Compound; Space group; Method; Remark; Result
copper thallium gallium sulfide Cu₂TlGaS₄; I4̄; r2SCAN meta-GGA; doubtful: the gap is so narrow that the bands may be crossed or inverted; theoretical band gap 0.10 eV
strontium lanthanum gold phosphide SrLaAu₂P₂; P3̄m1; PET-MAD-S 1.6 (machine-learned potential); -; formation energy from the elements -1.09 eV per atom